| formula | case | method | remark | energy relative to the adsorbed state Si* [eV] |
|---|---|---|---|---|
| Si occupying an interstitial site under the Al-terminated (110) surface of gamma-TiAl | indices of the four-atom cell, 1.5 Si atoms/nm², most stable site up to 2.15 Å deep | BEEF-vdW on rescaled rev-vdW-DF2 geometries | the same calculation in rev-vdW-DF2 missed its lab check on pure metals; a whole plane shifted sideways, so it may depend on the slab's size; metastable, as a structure with a displaced host atom lies over 1 eV lower; reference state: metastable, as a structure with a displaced host atom lies lower | 1.95 |